DFT results

[DFT-r2SCAN] strontium lead tin oxide Sr2PbSnO (space group P4/mmm) (remark: doubtful: the cell and its end members may not have kept one structure): excess enthalpy over a mechanical mixture of Pm-3m Sr3SnO and Pm-3m Pb3SnO = -78.70 meV/atom